DFT results

crystal, symmetry, case, method, remark, "equilibrium activation energy of diffusion by Ta vacancies, from its most stable site (Ta-rich) [eV]", "equilibrium activation energy of diffusion by N vacancies, from its most stable site (Ta-rich) [eV]", "equilibrium activation energy of diffusion by Ta vacancies, from its most stable site (N-rich) [eV]", "equilibrium activation energy of diffusion by N vacancies, from its most stable site (N-rich) [eV]"
hexagonal TaN, P-6m2, "Bi solute, element-rich limits at μ_i = μ_i(pure element) or where a vacancy formation energy reaches zero, other compounds neglected", optB86b-vdW on r²SCAN geometries, the same calculation in r2SCAN missed its lab check; this route is in doubt, 6.66, 10.20, 4.00, 18.20